Relaxed structures from a DFT study of a Si vacancy near the interface of SiO2 on Si(111)

They can include metastable forms and reference structures, such as a clean host or a free molecule. Learned potentials proposed many of the starting structures, and made any amorphous part.

A periodic cell (H12O170Si363, charge -1, net moment 1 μB), relaxed in HSE06:
545
Lattice="11.5491 13.3358 0 -11.5491 13.3358 0 -0.2515 0.7446 30.4363" pbc="T T T"
Si -2.058 3.595 0.548
Si -2.098 16.927 0.589
Si -0.154 0.259 0.69
Si -1.994 10.246 0.696
Si -5.982 10.338 0.709
Si 1.819 10.258 0.748
Si 5.572 10.316 0.702
Si -3.996 13.529 0.7
Si 7.577 13.531 0.658
Si -0.141 13.596 0.714
Si -0.014 20.209 0.738
Si 3.72 20.254 0.748
Si -2.006 23.57 0.689
Si 1.8 23.593 0.72
Si 0.001 6.873 0.756
Si 3.716 6.893 0.764
Si 3.745 13.713 0.804
Si 1.905 16.776 0.761
Si 5.624 16.925 0.837
Si 1.883 3.418 0.889
Si -3.959 6.842 0.868
Si -7.846 13.703 0.922
Si -3.991 20.132 0.871
Si -6.094 16.805 1.148
Si 7.547 9.126 1.359
Si -3.994 9.161 1.367
Si 7.6 15.792 1.398
Si -0.18 2.473 1.465
Si 1.865 5.699 1.549
Si -1.967 5.774 1.489
Si -7.838 9.148 1.516
Si -0.087 9.116 1.509
Si 3.724 9.126 1.528
Si -9.774 12.482 1.471
Si -2.046 12.462 1.493
Si 1.821 12.504 1.459
Si 5.644 12.509 1.511
Si 9.501 12.451 1.482
Si -3.998 15.775 1.474
Si -0.15 15.825 1.45
Si 1.862 19.043 1.498
Si -1.979 19.113 1.495
Si -0.095 22.444 1.487
Si -5.921 12.514 1.571
Si -5.949 19.096 1.639
Si 5.631 19.144 1.592
Si 3.774 15.826 1.77
Si -7.993 15.691 2.157
Si 0.035 2.294 3.809
Si -1.941 5.747 3.844
Si -3.945 9.147 3.767
Si 7.586 9.133 3.76
Si -2.028 12.472 3.849
Si 1.826 12.487 3.829
Si 9.513 12.466 3.833
Si -9.813 12.714 3.826
Si -0.116 15.821 3.829
Si 7.625 15.801 3.778
Si -1.985 19.127 3.85
Si -0.092 22.477 3.83
Si 1.855 5.737 3.905
Si -0.088 9.123 3.858
Si 3.753 9.131 3.875
Si -7.811 9.201 3.864
Si -5.9 12.496 3.918
Si 5.668 12.488 3.863
Si -3.963 15.792 3.851
Si 1.857 19.112 3.858
Si 5.669 19.165 3.92
Si -5.904 19.12 3.963
Si 3.765 15.817 4.057
Si -8.054 15.645 4.532
Si -0.048 4.551 4.611
Si -3.916 4.692 4.588
Si -2.022 8.005 4.592
Si 1.836 7.992 4.63
Si -5.87 8.078 4.625
Si 7.597 11.346 4.595
Si -3.953 11.355 4.621
Si -0.092 11.361 4.617
Si 3.745 11.369 4.636
Si -7.904 11.465 4.603
Si -2.027 14.694 4.639
Si 9.558 14.71 4.556
Si -3.923 18.027 4.624
Si -2.026 21.372 4.588
Si 1.837 21.361 4.601
Si -0.065 24.723 4.552
Si 5.687 8.035 4.652
Si 1.799 14.693 4.667
Si 5.727 14.698 4.667
Si -0.073 18.027 4.651
Si 3.767 18.055 4.727
Si 3.749 4.656 4.796
Si -5.881 14.7 4.753
Si -9.392 14.874 6.652
Si -3.891 4.709 6.946
Si 9.615 14.723 6.905
Si -0.037 24.755 6.899
Si -0.028 4.687 6.959
Si -1.992 8.032 6.961
Si 1.864 8.04 6.978
Si -5.832 8.065 6.979
Si 5.736 8.086 7.001
Si -7.773 11.412 6.962
Si -3.904 11.36 6.978
Si -0.07 11.376 6.974
Si 3.779 11.384 6.995
Si 7.647 11.38 6.954
Si -1.958 14.71 6.994
Si 1.856 14.701 7.021
Si 5.764 14.704 7.006
Si -0.052 18.049 6.998
Si -3.889 18.063 6.979
Si -1.983 21.406 6.957
Si 1.864 21.384 6.954
Si 3.821 4.788 7.103
Si -5.735 14.696 7.074
Si 3.791 18.057 7.051
Si -11.437 13.7 7.516
Si -1.965 3.598 7.726
Si -0.056 6.918 7.739
Si 7.707 13.596 7.742
Si -0.056 20.286 7.749
Si -1.955 23.642 7.735
Si 1.853 23.615 7.725
Si 1.913 3.616 7.762
Si -3.915 6.93 7.757
Si 3.813 7.003 7.806
Si -5.849 10.288 7.756
Si -1.982 10.252 7.766
Si 1.849 10.26 7.755
Si 5.726 10.301 7.775
Si -7.707 13.635 7.768
Si -3.838 13.568 7.804
Si -0.058 13.585 7.798
Si 3.813 13.609 7.779
Si -5.796 16.95 7.784
Si -1.977 16.94 7.763
Si 1.862 16.932 7.788
Si 5.744 16.938 7.752
Si -3.896 20.292 7.773
Si 3.79 20.291 7.766
Si -11.542 13.641 9.956
Si -1.973 3.608 10.074
Si 1.885 3.599 10.109
Si -3.912 6.938 10.122
Si -0.044 6.934 10.099
Si 3.805 6.96 10.141
Si -5.835 10.281 10.113
Si -1.977 10.267 10.13
Si 1.845 10.253 10.107
Si 5.724 10.287 10.128
Si -7.747 13.622 10.132
Si -3.882 13.581 10.143
Si 3.803 13.609 10.143
Si 7.67 13.592 10.09
Si -5.787 16.949 10.119
Si -1.976 16.948 10.109
Si 1.868 16.937 10.133
Si 5.751 16.939 10.094
Si -3.9 20.29 10.135
Si -0.045 20.285 10.108
Si 3.794 20.279 10.111
Si -1.963 23.628 10.098
Si 1.847 23.597 10.078
Si -0.074 13.587 10.153
Si -0.054 2.491 10.84
Si -9.686 12.484 10.841
Si -1.969 5.832 10.868
Si 1.886 5.824 10.893
Si -0.07 9.14 10.936
Si -7.771 9.169 10.863
Si -3.905 9.17 10.903
Si 3.788 9.18 10.888
Si -5.823 12.496 10.92
Si 1.866 12.468 10.886
Si 5.744 12.503 10.918
Si 9.616 12.527 10.857
Si -3.876 15.81 10.895
Si -0.068 15.826 10.89
Si 7.674 15.811 10.865
Si -7.72 15.864 10.885
Si 3.822 15.859 10.88
Si 5.708 19.15 10.897
Si -5.829 19.163 10.914
Si -1.964 19.178 10.885
Si 1.879 19.163 10.903
Si -3.884 22.526 10.901
Si -0.066 22.495 10.926
Si -1.991 12.475 10.972
Si -0.061 2.489 13.188
Si -1.954 5.84 13.215
Si 3.778 9.171 13.221
Si -9.707 12.46 13.192
Si 1.851 12.451 13.229
Si -3.868 15.806 13.239
Si -0.067 15.828 13.23
Si 7.682 15.806 13.212
Si -7.711 15.888 13.228
Si 3.834 15.886 13.225
Si -1.95 19.18 13.231
Si 3.771 22.499 13.201
Si 1.893 5.823 13.255
Si -0.086 9.136 13.314
Si -3.9 9.174 13.265
Si -5.832 12.497 13.285
Si -2.025 12.489 13.34
Si 5.728 12.502 13.282
Si 9.552 12.514 13.257
Si -5.841 19.146 13.27
Si 5.7 19.138 13.255
Si 1.889 19.16 13.264
Si -3.888 22.519 13.259
Si -0.086 22.481 13.304
Si -9.645 14.718 13.818
Si 1.905 14.715 13.835
Si -3.871 4.703 13.916
Si -5.844 8.052 13.929
Si 5.717 8.061 13.935
Si -3.867 18.042 13.934
Si -0.038 4.706 13.994
Si 1.882 8.041 14.04
Si -7.773 11.37 14
Si 3.792 11.374 14.024
Si -5.814 14.746 14.019
Si 5.738 14.751 14.009
Si -0.039 18.046 14.02
Si 1.877 21.38 14.037
Si -0.099 24.722 14.042
Si -2.025 8.02 14.123
Si -0.098 11.374 14.066
Si 7.631 11.381 14.135
Si -1.959 14.727 14.117
Si 9.598 14.733 14.083
Si -2.02 21.363 14.125
Si -3.949 11.362 14.172
Si -7.763 18.075 14.171
Si 3.783 18.072 14.17
Si -9.611 14.689 16.1
Si 1.94 14.689 16.116
Si -5.852 8.047 16.244
Si 5.702 8.049 16.249
Si -3.848 18.002 16.248
Si 7.698 18.003 16.23
Si -0.012 4.715 16.343
Si -7.81 11.351 16.349
Si 1.886 8.044 16.392
Si -0.168 11.368 16.422
Si 3.748 11.356 16.369
Si -5.823 14.754 16.363
Si 5.73 14.757 16.352
Si -0.012 18.052 16.367
Si 1.883 21.379 16.391
Si -0.171 24.708 16.403
Si -2.068 7.957 16.522
Si -1.935 14.748 16.509
Si 9.619 14.751 16.477
Si -2.068 21.294 16.524
Si -4.003 11.341 16.59
Si 7.56 11.345 16.562
Si -7.771 18.079 16.613
Si 3.779 18.077 16.614
Si -11.467 13.631 17.04
Si -7.744 13.59 17.011
Si 3.814 13.597 17.022
Si 1.823 3.458 17.131
Si -4.096 6.797 17.142
Si 1.774 10.282 17.089
Si 0.082 13.63 17.056
Si 7.628 13.647 17.146
Si 1.826 16.793 17.146
Si -5.743 16.988 17.149
Si 5.809 16.988 17.142
Si 1.769 23.617 17.078
Si -1.925 3.686 17.211
Si -0.031 6.929 17.153
Si -3.93 13.647 17.173
Si -1.924 17.02 17.236
Si -4.096 20.133 17.154
Si -0.034 20.269 17.163
Si 3.861 7.061 17.288
Si -5.989 10.16 17.254
Si -2.062 10.181 17.3
Si 5.571 10.163 17.256
Si 3.859 20.396 17.288
Si -2.059 23.517 17.293
H -7.807 13.622 18.489
H 3.764 13.643 18.501
O -10.989 13.801 18.619
O 0.562 13.8 18.635
O 1.527 3.003 18.709
O -4.64 6.476 18.692
O 1.657 10.312 18.721
O 1.541 16.335 18.725
O -4.645 19.813 18.703
O 1.647 23.645 18.711
O 7.448 13.846 18.772
O -4.113 13.855 18.799
O -5.413 17.226 18.758
O 6.143 17.225 18.75
O -1.815 3.918 18.85
O 4.147 7.453 18.891
O -6.296 9.854 18.869
O 5.271 9.851 18.872
O -1.812 17.249 18.875
O 4.143 20.787 18.892
O -2.03 23.328 18.944
O -2.027 9.999 18.95
Si 0.187 6.819 19.483
Si -10.34 14.975 19.526
Si 1.212 14.973 19.542
Si 0.182 20.158 19.492
Si -4.99 18.52 19.647
Si 6.565 18.52 19.637
Si -6.999 8.732 19.835
Si 4.559 8.732 19.836
H 1.231 5.838 19.857
H 1.229 19.18 19.862
O -1.27 6.269 20.03
O -1.271 19.602 20.046
O 0.628 8.279 20.092
Si 1.632 9.561 20.14
O 7.959 11.689 20.144
O 0.618 21.62 20.099
Si 1.625 22.9 20.134
Si -2.018 4.826 20.187
O -3.586 11.7 20.16
Si -3.518 13.308 20.179
Si 8.031 13.296 20.155
O -8.993 14.45 20.245
Si -2.022 18.161 20.208
O -1.998 13.798 20.348
O 9.55 13.787 20.334
O 2.55 14.436 20.268
O -3.609 4.926 20.44
Si -2.653 10.402 20.383
O -3.614 18.262 20.449
Si -2.654 23.731 20.378
O 3.164 9.203 20.505
O 3.154 22.537 20.501
O 0.141 1.899 20.703
O 0.141 15.242 20.715
O -6.234 18.705 20.681
O 5.32 18.713 20.669
O -3.557 9.246 21.047
O -6.008 8.491 21.117
O 5.546 8.481 21.118
O -3.554 22.577 21.055
O 1.127 10.634 21.225
O 1.126 23.98 21.214
O -1.484 10.716 21.429
O -4.331 13.889 21.415
O 7.201 13.876 21.377
Si -0.891 14.228 21.433
Si 10.653 14.223 21.419
O -1.485 24.051 21.421
O -1.418 4.146 21.503
O -6.779 14.745 21.546
O -1.434 17.487 21.533
O 4.758 14.738 21.565
Si -8.377 14.812 21.684
Si 3.162 14.803 21.708
O -0.137 12.893 21.928
O -0.142 26.229 21.924
Si -4.829 9.145 22.042
Si 6.721 9.137 22.048
Si -0.107 11.282 22.018
Si -0.109 24.619 22.011
O -8.844 16.3 22.129
O 2.696 16.294 22.143
Si -6.366 18.828 22.291
Si 5.189 18.836 22.279
Si -5.526 14.223 22.406
Si 6.033 14.221 22.393
O 1.393 6.82 22.596
O -5.24 10.595 22.621
O 6.303 10.589 22.621
O 10.029 15.105 22.631
O 1.394 20.144 22.588
O -4.912 6.072 22.684
O -1.508 15.105 22.652
O -4.916 19.396 22.694
O 3.939 6.428 22.775
O -8.892 13.776 22.823
O 3.943 19.767 22.767
Si -1.126 3.337 22.853
O 2.64 13.776 22.853
Si -1.129 16.676 22.88
H 0.609 7.226 22.965
H 0.611 20.553 22.955
O -6.446 17.422 23.085
O 5.116 17.425 23.064
O 0.411 3.442 23.24
O -5.969 12.944 23.249
O 5.605 12.954 23.261
O 0.409 16.8 23.261
O -4.425 8.379 23.43
O 6.583 15.327 23.415
O -4.433 21.704 23.438
Si 1.973 3.385 23.518
O 0.012 10.832 23.55
O -5.012 15.312 23.463
Si 1.973 16.727 23.532
O 0.016 24.162 23.541
Si 2.547 6.335 23.624
Si 2.552 19.672 23.618
Si 6.038 11.549 23.885
Si -5.515 11.552 23.886
Si -4.518 6.876 24.011
Si -4.527 20.2 24.022
O -1.888 3.991 24.099
O 2.435 4.8 24.077
O -1.895 17.311 24.134
O 2.452 18.139 24.082
Si -5.604 16.607 24.194
Si 5.974 16.607 24.158
Si -9.282 14.027 24.381
Si 2.255 14.037 24.412
O -3.124 6.308 24.632
O -10.795 13.561 24.63
O -9.226 15.616 24.642
O -3.134 19.631 24.648
O 0.74 13.587 24.678
O 2.319 15.627 24.661
O -6.744 11.047 24.796
O 4.803 11.059 24.794
O -4.359 17.38 24.837
O 7.203 17.393 24.815
O 7.321 11.729 24.868
O -4.235 11.752 24.872
H -1.705 13.097 24.894
H 9.854 13.139 24.923
O 2.351 7.138 25.026
Si 0.708 10.576 24.972
O 2.287 10.875 24.963
O 2.349 20.481 25.015
Si 0.707 23.913 24.966
O 2.288 24.203 24.968
Si -2.914 4.741 25.063
Si -2.929 18.066 25.087
O -5.754 19.941 25.068
O 5.805 19.964 25.06
O 0.571 9.016 25.309
O -8.247 13.24 25.335
O 0.561 22.353 25.305
O 3.295 13.246 25.357
O -6.589 16.24 25.419
O 4.994 16.205 25.374
Si -8.011 11.658 25.587
Si 3.535 11.662 25.589
Si -0.451 13.06 25.642
Si -0.42 26.41 25.634
O -0.009 11.543 26.047
O -0.011 24.884 26.037
Si 1.448 7.924 26.112
Si 1.442 21.262 26.102
Si -4.039 11.95 26.473
Si 7.513 11.945 26.465
O -2.449 4.621 26.603
O -2.478 17.953 26.634
Si 5.724 19.615 26.645
Si -5.83 19.609 26.658
O -2.633 11.283 26.921
O 8.912 11.269 26.919
O -4.089 13.505 26.889
O 7.477 13.508 26.855
O 11.067 13.998 26.937
Si 5.072 16.597 26.941
O 0.317 7.123 26.972
O -0.593 13.968 26.956
Si -6.487 16.611 26.991
O 5.77 18.055 27.04
O 0.309 20.454 26.958
O -5.759 18.057 27.086
O -4.516 7.026 27.178
O 2.44 8.569 27.217
O 3.751 11.441 27.178
O -7.794 11.458 27.179
O -4.533 20.387 27.173
O 2.435 21.907 27.206
O 4.341 6.803 27.271
O -5.208 11.194 27.257
O 6.34 11.208 27.26
O 4.354 20.158 27.264
O 3.623 16.649 27.625
O -5.651 15.464 27.741
O 5.921 15.475 27.715
O -7.917 16.679 27.713
O -0.612 3.152 27.836
O -0.934 9.361 27.82
O -3.082 15.703 27.799
O 8.498 15.705 27.761
O -0.947 22.685 27.811
Si -2.138 3.682 27.889
O 1.548 15.117 27.935
O -0.648 16.474 27.853
Si -2.168 17.013 27.92
Si -6.557 10.835 28.027
Si 4.992 10.819 28.018
Si -4.281 14.669 27.993
Si 7.294 14.676 27.957
Si 3.725 21.409 28.046
Si -0.012 1.668 28.093
O -2.092 7.038 28.118
Si -0.655 7.774 28.102
Si 3.729 8.062 28.053
O -6.719 9.237 28.086
O 4.845 9.218 28.066
Si -2.254 10.26 28.115
Si -0.047 14.985 28.068
O -9.962 15.142 28.09
O -2.109 20.365 28.109
Si -0.67 21.099 28.086
Si -2.262 23.588 28.117
Si -3.588 7.615 28.322
O -3.489 9.224 28.276
Si -3.602 20.946 28.329
O -3.497 22.555 28.306
Si 2.669 15.968 28.723
Si -8.836 16.009 28.852
O -2.393 4.399 29.319
O -2.41 17.718 29.361
O -2.095 11.09 29.486
O 5.057 11.35 29.529
O -6.476 11.381 29.532
O -4.273 14.087 29.493
O 7.296 14.083 29.452
O -0.463 14.382 29.504
O 11.017 14.377 29.481
O -0.017 20.912 29.541
O 3.347 20.976 29.54
O -2.098 24.424 29.481
O 0.001 7.597 29.559
O 3.364 7.639 29.554
O 3.481 14.901 29.642
O 1.961 17.141 29.606
O 2.039 3.852 29.745
O -4.285 7.212 29.7
H 1.585 10.97 29.693
O -4.303 20.516 29.699
H 1.57 24.285 29.664
O -8.002 14.98 29.789
H 5.202 17.697 29.795
H -6.677 17.46 30.133
